First-principles data

crystal; space group; system; method; remark; result
Lu3BC3; Cmcm; r2SCAN structure, axes a < b < c; LAK + Boltzmann transport with a constant relaxation time; the same calculation in r2SCAN missed its lab check on Hall coefficients for a constant mean free path; "weak-field ordinary Hall coefficient at 295 K with the magnetic field along the a axis -20.8 ×10⁻¹⁰ m³/C; weak-field ordinary Hall coefficient at 295 K with the magnetic field along the b axis -17.6 ×10⁻¹⁰ m³/C; RH (ordinary, B → 0, B ∥ c, T = 295 K, negative if electron-like) 38.1 ×10⁻¹⁰ m³/C; directional mean of the ordinary Hall coefficient for ωcτ ≪ 1 at 295 K (RH < 0 for electrons) -0.090 ×10⁻¹⁰ m³/C"
LaNiSb (lanthanum nickel antimonide); P6₃/mmc, #194; geometry optimized at the r²SCAN level; LAK + Boltzmann transport with a constant relaxation time; "the same calculation in r2SCAN missed its lab check on Hall coefficients for a constant mean free path; the mean Hall coefficient's sign depends on the scattering that is assumed; so anisotropic that a polycrystal's value can lie far from the mean"; "weak-field ordinary Hall coefficient at 295 K with the magnetic field along the a axis 12.1 ×10⁻¹⁰ m³/C; RH (ordinary, B → 0, B ∥ c, T = 295 K, negative if electron-like) 18.0 ×10⁻¹⁰ m³/C; directional mean of the ordinary Hall coefficient for ωcτ ≪ 1 at 295 K (RH < 0 for electrons) 14.1 ×10⁻¹⁰ m³/C"
LuNiC₂ (lutetium nickel carbide); Amm2, #38; structure optimized with r2SCAN, axes chosen so that c > b > a; r²SCAN + Boltzmann transport with a constant mean free path; "this method missed its lab check; the lattice has imaginary phonons at 295 K in one or more functionals; a component's sign depends on the scattering that is assumed; so anisotropic that a polycrystal's value can lie far from the mean"; "weak-field ordinary Hall coefficient at 295 K with the magnetic field along the a axis 27.0 ×10⁻¹⁰ m³/C; weak-field ordinary Hall coefficient at 295 K with the magnetic field along the b axis -2.45 ×10⁻¹⁰ m³/C; RH (ordinary, B → 0, B ∥ c, T = 295 K, negative if electron-like) -1.13 ×10⁻¹⁰ m³/C; directional mean of the ordinary Hall coefficient for ωcτ ≪ 1 at 295 K (RH < 0 for electrons) 7.79 ×10⁻¹⁰ m³/C"
intermetallic LuNi₄Sn; F4̄3m, #216; geometry optimized at the r²SCAN level; r²SCAN + SOC + Boltzmann transport with a constant mean free path; the same calculation in r2SCAN missed its lab check; initial slope dρ_H/dB of the ordinary Hall resistivity at 295 K (negative if electron-like) 0.830 ×10⁻¹⁰ m³/C
AuCu3-type YTl₃; Pm3̄m, #221; -; PBEsol + Boltzmann transport with electron-phonon scattering; the same calculation in r2SCAN missed its lab check on Hall coefficients for a constant mean free path; "initial slope dρ_H/dB of the ordinary Hall resistivity at 295 K (negative if electron-like) -2.51 ×10⁻¹⁰ m³/C; Hall mobility limited by electron-phonon scattering at T = 295 K 16 cm2/V·s"
intermetallic CaIrSn₂; Cmcm, #63; structure optimized with r2SCAN, axes chosen so that b > c > a; HSE06 + Boltzmann transport with a constant mean free path; the same calculation in r2SCAN missed its lab check; "weak-field ordinary Hall coefficient at 295 K with the magnetic field along the a axis 0.941 ×10⁻¹⁰ m³/C; weak-field ordinary Hall coefficient at 295 K with the magnetic field along the b axis 7.18 ×10⁻¹⁰ m³/C; RH (ordinary, B → 0, B ∥ c, T = 295 K, negative if electron-like) 2.40 ×10⁻¹⁰ m³/C; directional mean of the ordinary Hall coefficient for ωcτ ≪ 1 at 295 K (RH < 0 for electrons) 3.51 ×10⁻¹⁰ m³/C"
Y₃AlC₃ (yttrium aluminum carbide); Pmma, #51; r²SCAN geometry, b < a < c setting; r²SCAN + SOC + Boltzmann transport with a constant relaxation time; "the same calculation in r2SCAN missed its lab check on Hall coefficients for a constant mean free path; without dispersion, so weakly bound layers or chains may lie too far apart; the mean Hall coefficient's sign depends on the scattering that is assumed; so anisotropic that a polycrystal's value can lie far from the mean"; "weak-field ordinary Hall coefficient at 295 K with the magnetic field along the a axis 0.502 ×10⁻¹⁰ m³/C; weak-field ordinary Hall coefficient at 295 K with the magnetic field along the b axis -4.74 ×10⁻¹⁰ m³/C; RH (ordinary, B → 0, B ∥ c, T = 295 K, negative if electron-like) 0.021 ×10⁻¹⁰ m³/C; directional mean of the ordinary Hall coefficient for ωcτ ≪ 1 at 295 K (RH < 0 for electrons) -1.41 ×10⁻¹⁰ m³/C"
Ni5Sb2; C2/m; r2SCAN structure, axes b < c < a; PBEsol + Boltzmann transport with a constant relaxation time; "the same calculation in r2SCAN missed its lab check on Hall coefficients for a constant mean free path; the mean Hall coefficient's sign depends on the scattering that is assumed"; directional mean of the ordinary Hall coefficient for ωcτ ≪ 1 at 295 K (RH < 0 for electrons) 0.435 ×10⁻¹⁰ m³/C
YNi4P2; P42/mnm; r2SCAN structure; LAK + Boltzmann transport with a constant mean free path; the same calculation in r2SCAN missed its lab check; "weak-field ordinary Hall coefficient at 295 K with the magnetic field along the a axis 0.887 ×10⁻¹⁰ m³/C; RH (ordinary, B → 0, B ∥ c, T = 295 K, negative if electron-like) 6.40 ×10⁻¹⁰ m³/C; directional mean of the ordinary Hall coefficient for ωcτ ≪ 1 at 295 K (RH < 0 for electrons) 2.73 ×10⁻¹⁰ m³/C"
intermetallic Zr₃Au₂Al; Fd3̄m, #227; geometry optimized at the r²SCAN level; PBEsol + Boltzmann transport with a constant mean free path; the same calculation in r2SCAN missed its lab check; initial slope dρ_H/dB of the ordinary Hall resistivity at 295 K (negative if electron-like) 4.81 ×10⁻¹⁰ m³/C
LaGeI; P3̄m1, #164; geometry optimized at the r²SCAN level; r²SCAN + SOC + Boltzmann transport with a constant mean free path; "the same calculation in r2SCAN missed its lab check; without dispersion, so weakly bound layers or chains may lie too far apart; so anisotropic that a polycrystal's value can lie far from the mean; numerically unsure, as it hardly conducts in one direction"; "weak-field ordinary Hall coefficient at 295 K with the magnetic field along the a axis -32.2 ×10⁻¹⁰ m³/C; RH (ordinary, B → 0, B ∥ c, T = 295 K, negative if electron-like) -16.6 ×10⁻¹⁰ m³/C; directional mean of the ordinary Hall coefficient for ωcτ ≪ 1 at 295 K (RH < 0 for electrons) -27.0 ×10⁻¹⁰ m³/C"
YIrGe₂ (yttrium iridium germanide); Immm, #71; structure optimized with r2SCAN, axes chosen so that c > b > a; r²SCAN + SOC + Boltzmann transport with a constant relaxation time; "the same calculation in r2SCAN missed its lab check on Hall coefficients for a constant mean free path; so anisotropic that a polycrystal's value can lie far from the mean"; "weak-field ordinary Hall coefficient at 295 K with the magnetic field along the a axis -22.1 ×10⁻¹⁰ m³/C; weak-field ordinary Hall coefficient at 295 K with the magnetic field along the b axis 5.71 ×10⁻¹⁰ m³/C; RH (ordinary, B → 0, B ∥ c, T = 295 K, negative if electron-like) 4.42 ×10⁻¹⁰ m³/C; directional mean of the ordinary Hall coefficient for ωcτ ≪ 1 at 295 K (RH < 0 for electrons) -4.00 ×10⁻¹⁰ m³/C"
beta-Sr₂GeN₂; -; structure optimized with r2SCAN, axes chosen so that c > b > a; r²SCAN + Boltzmann transport with a constant mean free path; "this method missed its lab check; its Fermi surface is small, so slight doping could change this greatly; the mean Hall coefficient's sign depends on the scattering that is assumed; the bands' parts of the mean Hall coefficient nearly cancel, so unequal scattering could change even its sign; so anisotropic that a polycrystal's value can lie far from the mean"; "weak-field ordinary Hall coefficient at 295 K with the magnetic field along the a axis 223 ×10⁻¹⁰ m³/C; weak-field ordinary Hall coefficient at 295 K with the magnetic field along the b axis -23.1 ×10⁻¹⁰ m³/C; RH (ordinary, B → 0, B ∥ c, T = 295 K, negative if electron-like) -282 ×10⁻¹⁰ m³/C; directional mean of the ordinary Hall coefficient for ωcτ ≪ 1 at 295 K (RH < 0 for electrons) -27.4 ×10⁻¹⁰ m³/C"
intermetallic BaPt₅; P6/mmm, #191; geometry optimized at the r²SCAN level; LAK + Boltzmann transport with a constant mean free path; "the same calculation in r2SCAN missed its lab check; the mean Hall coefficient's sign depends on the scattering that is assumed; may not be converged"; "weak-field ordinary Hall coefficient at 295 K with the magnetic field along the a axis -0.688 ×10⁻¹⁰ m³/C; RH (ordinary, B → 0, B ∥ c, T = 295 K, negative if electron-like) 1.50 ×10⁻¹⁰ m³/C; directional mean of the ordinary Hall coefficient for ωcτ ≪ 1 at 295 K (RH < 0 for electrons) 0.040 ×10⁻¹⁰ m³/C"
LiMo₆S₈ (lithium molybdenum sulfide); R3̄, #148; geometry optimized at the r²SCAN level; r²SCAN + SOC + Boltzmann transport with a constant relaxation time; the same calculation in r2SCAN missed its lab check on Hall coefficients for a constant mean free path; "weak-field ordinary Hall coefficient at 295 K with the magnetic field along the a axis 1.13 ×10⁻¹⁰ m³/C; RH (ordinary, B → 0, B ∥ c, T = 295 K, negative if electron-like) 0.522 ×10⁻¹⁰ m³/C; directional mean of the ordinary Hall coefficient for ωcτ ≪ 1 at 295 K (RH < 0 for electrons) 0.927 ×10⁻¹⁰ m³/C"
intermetallic Hg₃Tl; Pm3̄m, #221; geometry optimized at the r²SCAN level; HSE06 + Boltzmann transport with a constant relaxation time; the same calculation in r2SCAN missed its lab check on Hall coefficients for a constant mean free path; initial slope dρ_H/dB of the ordinary Hall resistivity at 295 K (negative if electron-like) -4.34 ×10⁻¹⁰ m³/C
intermetallic LiLaBi₂; P4/nmm, #129; geometry optimized at the r²SCAN level; r²SCAN + Boltzmann transport with a constant mean free path; "this method missed its lab check; without dispersion, so weakly bound layers or chains may lie too far apart; the bands' parts of the mean Hall coefficient nearly cancel, so unequal scattering could change even its sign; so anisotropic that a polycrystal's value can lie far from the mean"; "weak-field ordinary Hall coefficient at 295 K with the magnetic field along the a axis -3.51 ×10⁻¹⁰ m³/C; RH (ordinary, B → 0, B ∥ c, T = 295 K, negative if electron-like) 5.08 ×10⁻¹⁰ m³/C; directional mean of the ordinary Hall coefficient for ωcτ ≪ 1 at 295 K (RH < 0 for electrons) -0.648 ×10⁻¹⁰ m³/C"
Pt₃Bi₂S₂ (platinum bismuth sulfide); I2₁3, #199; geometry optimized at the r²SCAN level; r²SCAN + Boltzmann transport with a constant mean free path; "this method missed its lab check; the bands' parts of the mean Hall coefficient nearly cancel, so unequal scattering could change even its sign"; initial slope dρ_H/dB of the ordinary Hall resistivity at 295 K (negative if electron-like) 1.36 ×10⁻¹⁰ m³/C
intermetallic ScCu₄Sn; F4̄3m, #216; geometry optimized at the r²SCAN level; LAK + Boltzmann transport with a constant relaxation time; "the same calculation in r2SCAN missed its lab check on Hall coefficients for a constant mean free path; the lattice has imaginary phonons at 295 K in one or more functionals"; initial slope dρ_H/dB of the ordinary Hall resistivity at 295 K (negative if electron-like) -3.88 ×10⁻¹⁰ m³/C
BaCu₂P₄ (barium copper phosphide); Fddd, #70; structure optimized with r2SCAN, axes chosen so that c > b > a; PBEsol + Boltzmann transport with a constant mean free path; the same calculation in r2SCAN missed its lab check; "weak-field ordinary Hall coefficient at 295 K with the magnetic field along the a axis 2.78 ×10⁻¹⁰ m³/C; weak-field ordinary Hall coefficient at 295 K with the magnetic field along the b axis -0.093 ×10⁻¹⁰ m³/C; RH (ordinary, B → 0, B ∥ c, T = 295 K, negative if electron-like) 19.8 ×10⁻¹⁰ m³/C; directional mean of the ordinary Hall coefficient for ωcτ ≪ 1 at 295 K (RH < 0 for electrons) 7.51 ×10⁻¹⁰ m³/C"
Nb₂Se₃ (niobium selenide); P2₁/m, #11; r²SCAN geometry, b < a < c setting; PBEsol + Boltzmann transport with a constant relaxation time; "the same calculation in r2SCAN missed its lab check on Hall coefficients for a constant mean free path; a component's sign depends on the scattering that is assumed; so anisotropic that a polycrystal's value can lie far from the mean"; directional mean of the ordinary Hall coefficient for ωcτ ≪ 1 at 295 K (RH < 0 for electrons) 2.39 ×10⁻¹⁰ m³/C
intermetallic Ba₇Al₁₃; P3̄m1, #164; geometry optimized at the r²SCAN level; PBEsol + Boltzmann transport with a constant relaxation time; "the same calculation in r2SCAN missed its lab check on Hall coefficients for a constant mean free path; a component's sign depends on the scattering that is assumed; so anisotropic that a polycrystal's value can lie far from the mean"; "weak-field ordinary Hall coefficient at 295 K with the magnetic field along the a axis 8.85 ×10⁻¹⁰ m³/C; RH (ordinary, B → 0, B ∥ c, T = 295 K, negative if electron-like) -2.04 ×10⁻¹⁰ m³/C; directional mean of the ordinary Hall coefficient for ωcτ ≪ 1 at 295 K (RH < 0 for electrons) 5.22 ×10⁻¹⁰ m³/C"
intermetallic CaCdPb; P6̄2m, #189; geometry optimized at the r²SCAN level; r²SCAN + Boltzmann transport with a constant relaxation time; "this method missed its lab check on Hall coefficients for a constant mean free path; a component's sign depends on the scattering that is assumed"; "weak-field ordinary Hall coefficient at 295 K with the magnetic field along the a axis -8.52 ×10⁻¹⁰ m³/C; RH (ordinary, B → 0, B ∥ c, T = 295 K, negative if electron-like) 2.53 ×10⁻¹⁰ m³/C; directional mean of the ordinary Hall coefficient for ωcτ ≪ 1 at 295 K (RH < 0 for electrons) -4.83 ×10⁻¹⁰ m³/C"
Pt5Bi8I3; C2/m; r2SCAN structure, axes b < c < a; r²SCAN + Boltzmann transport with a constant relaxation time; "this method missed its lab check on Hall coefficients for a constant mean free path; without dispersion, so weakly bound layers or chains may lie too far apart; so anisotropic that a polycrystal's value can lie far from the mean"; directional mean of the ordinary Hall coefficient for ωcτ ≪ 1 at 295 K (RH < 0 for electrons) 10.6 ×10⁻¹⁰ m³/C
Zr5Sn3Se; P63/mcm; r2SCAN structure; LAK + Boltzmann transport with a constant mean free path; "the same calculation in r2SCAN missed its lab check; the mean Hall coefficient's sign depends on the scattering that is assumed; so anisotropic that a polycrystal's value can lie far from the mean"; "weak-field ordinary Hall coefficient at 295 K with the magnetic field along the a axis 2.54 ×10⁻¹⁰ m³/C; RH (ordinary, B → 0, B ∥ c, T = 295 K, negative if electron-like) -9.28 ×10⁻¹⁰ m³/C; directional mean of the ordinary Hall coefficient for ωcτ ≪ 1 at 295 K (RH < 0 for electrons) -1.40 ×10⁻¹⁰ m³/C"
skutterudite LaOs₄As₁₂; -; geometry optimized at the r²SCAN level; PBEsol + Boltzmann transport with a constant relaxation time; the same calculation in r2SCAN missed its lab check on Hall coefficients for a constant mean free path; initial slope dρ_H/dB of the ordinary Hall resistivity at 295 K (negative if electron-like) 15.1 ×10⁻¹⁰ m³/C
titanium monosulfide (TiS); P6̄m2, #187; -; RPBE + Boltzmann transport with electron-phonon scattering; the same calculation in r2SCAN missed its lab check on Hall coefficients for a constant mean free path; "weak-field ordinary Hall coefficient at 295 K with the magnetic field along the a axis 84.2 ×10⁻¹⁰ m³/C; RH (ordinary, B → 0, B ∥ c, T = 295 K, negative if electron-like) 51.9 ×10⁻¹⁰ m³/C; directional mean of the ordinary Hall coefficient for ωcτ ≪ 1 at 295 K (RH < 0 for electrons) 73.4 ×10⁻¹⁰ m³/C; lattice-scattering-limited Hall mobility at 295 K based on averages over directions 230 cm2/V·s"
thiospinel CuIr₂S₄; -; geometry optimized at the r²SCAN level; r²SCAN + Boltzmann transport with a constant mean free path; "this method missed its lab check; the mean Hall coefficient's sign depends on the scattering that is assumed"; initial slope dρ_H/dB of the ordinary Hall resistivity at 295 K (negative if electron-like) 2.59 ×10⁻¹⁰ m³/C
LiCa₂Ge₃ (lithium calcium germanide); Pnnm, #58; at the r2SCAN equilibrium geometry, lattice constants ordered c < a < b; PBEsol + Boltzmann transport with a constant mean free path; "the same calculation in r2SCAN missed its lab check; so anisotropic that a polycrystal's value can lie far from the mean; numerically unsure, as it hardly conducts in one direction"; "weak-field ordinary Hall coefficient at 295 K with the magnetic field along the a axis 0.592 ×10⁻¹⁰ m³/C; weak-field ordinary Hall coefficient at 295 K with the magnetic field along the b axis 13.5 ×10⁻¹⁰ m³/C; RH (ordinary, B → 0, B ∥ c, T = 295 K, negative if electron-like) 9.59 ×10⁻¹⁰ m³/C; directional mean of the ordinary Hall coefficient for ωcτ ≪ 1 at 295 K (RH < 0 for electrons) 7.90 ×10⁻¹⁰ m³/C"
HfNi₄P₂ (hafnium nickel phosphide); P4₂/mnm, #136; geometry optimized at the r²SCAN level; r²SCAN + SOC + Boltzmann transport with a constant relaxation time; the same calculation in r2SCAN missed its lab check on Hall coefficients for a constant mean free path; "weak-field ordinary Hall coefficient at 295 K with the magnetic field along the a axis 1.37 ×10⁻¹⁰ m³/C; RH (ordinary, B → 0, B ∥ c, T = 295 K, negative if electron-like) 2.64 ×10⁻¹⁰ m³/C; directional mean of the ordinary Hall coefficient for ωcτ ≪ 1 at 295 K (RH < 0 for electrons) 1.79 ×10⁻¹⁰ m³/C"
MoSi2-type Ti₂Pd; I4/mmm, #139; geometry optimized at the r²SCAN level; PBEsol + Boltzmann transport with a constant relaxation time; the same calculation in r2SCAN missed its lab check on Hall coefficients for a constant mean free path; "weak-field ordinary Hall coefficient at 295 K with the magnetic field along the a axis 0.501 ×10⁻¹⁰ m³/C; RH (ordinary, B → 0, B ∥ c, T = 295 K, negative if electron-like) -0.842 ×10⁻¹⁰ m³/C; directional mean of the ordinary Hall coefficient for ωcτ ≪ 1 at 295 K (RH < 0 for electrons) 0.053 ×10⁻¹⁰ m³/C"
Ca₂Pd₃Ge (calcium palladium germanide); R3̄m, #166; geometry optimized at the r²SCAN level; r²SCAN + SOC + Boltzmann transport with a constant relaxation time; "the same calculation in r2SCAN missed its lab check on Hall coefficients for a constant mean free path; a component's sign depends on the scattering that is assumed"; "weak-field ordinary Hall coefficient at 295 K with the magnetic field along the a axis -2.56 ×10⁻¹⁰ m³/C; RH (ordinary, B → 0, B ∥ c, T = 295 K, negative if electron-like) -2.03 ×10⁻¹⁰ m³/C; directional mean of the ordinary Hall coefficient for ωcτ ≪ 1 at 295 K (RH < 0 for electrons) -2.38 ×10⁻¹⁰ m³/C"